Computed values

gas-phase reaction InH3 + NH3 → InH2(NH2) + H2 | ωB97M(2)//PBE0-D3(BJ) (remark: not checked against measurements) | reaction enthalpy at 298 K: -11.6 kJ/mol
adsorbed MoO on Mo(110) with preadsorbed O at 10.7 atoms/nm², 1.12 nm² surface supercell | rev-vdW-DF2 (remark: the layer rearranges into a higher form than its reference, and a lower one may exist; an adsorbed state may be short-lived; the layer has a lower arrangement that the search missed) | net Bader charge on the adsorbate: -0.53 e | work function change on adsorption: -0.44 eV | highest harmonic wavenumber of the adsorbate: 532 cm-1
amorphous indium gallium zinc oxide with an atomic ratio of In:Ga:Zn = 4:2:3, O atom (bonded to 1 In, 1 Ga and 1 Zn; 3.68 Å from the defect) at an O vacancy (charge +2; the missing O was bonded to 2 In and 2 Zn; nearest metals Zn at 2.3 Å, In at 2.5 Å, Zn at 2.6 Å, In at 3.1 Å and In at 3.3 Å) | r2SCAN meta-GGA (remark: such values missed their lab check; a learned potential made the glass) | quadrupole coupling C_Q of ¹⁷O: 4.90 MHz | field-gradient asymmetry η: 0.80
the gas-phase dissociative electron attachment e⁻ + RhCp(NCMe) → RhCp⁻ + MeCN, NCMe: acetonitrile | PBE0-D3(BJ)//ωB97X-D3(BJ) (remark: not checked against measurements) | thermochemical threshold energy at 0 K: 0.53 eV